r2SCAN on HSE06 geometries gives nickel on the silicon site (Ni_Si) in Si2N2O (disilicon dinitride oxide) [Cmc2_1] (charge -2, spin 1, about C1 symmetry, nucleus: Si with 1 O at 1.57 Å and 3 N at 1.74 to 1.75 Å, 3.06 Å from the atom with the most spin) (remark: the isotropic part lacks core polarization) a ²⁹Si a_iso of -9.47 MHz and a ²⁹Si anisotropic hyperfine parameter b (with A∥ = a + 2b) of -0.90 MHz.